First-principles data

## Heusler InLuPt$_{2}$(110) surface
r²SCAN results
surface energy per unit area: 1.13 J/m^2

## Ta in Im-3m, (100) surface
r²SCAN results
surface energy per unit area: 2.67 J/m^2
experimental value: Ta (Im-3m): mean surface energy 2.5 J/m² (at the melting point)

## NdPaN2Se in P2/m, (201) surface
r²SCAN results
surface energy per unit area: 0.81 J/m^2

## MoPt(001) surface in Pmma, no. 51
GGA-PBE results
surface energy per unit area: 2.17 J/m^2

## YRe2 in P63/mmc, (10-10) surface
GGA-PBE results
surface energy per unit area: 2.03 J/m^2

## CaScSi(101) surface in Pnma, no. 62
r²SCAN results
surface energy per unit area: 0.86 J/m^2

## Ba$_{2}$Cu$_{13}$Sc$_{2}$(0001) surface in R3m, no. 160
r²SCAN results
surface energy per unit area: 0.17 J/m^2

## BaBe$_{6}$Ni$_{12}$(21$\bar{3}$1) surface in R$\bar{3}$m, no. 166, spin polarization neglected
r²SCAN results
surface energy per unit area: 1.97 J/m^2

## BiCuTe$_{2}$(0001) surface in P6$_{3}$mc, no. 186
r2SCAN+rVV10 results
surface energy per unit area: 0.26 J/m^2

## YbCo2Ge2 in I4/mmm, (001) surface, no spin
r²SCAN results
surface energy per unit area: 1.41 J/m^2

## B2 AuSc(111) surface
r²SCAN results
surface energy per unit area: 1.33 J/m^2

## RuSb$_{2}$Te(11$\bar{1}$) surface in P$\bar{1}$, no. 2
r2SCAN+rVV10 results
surface energy per unit area: 1.03 J/m^2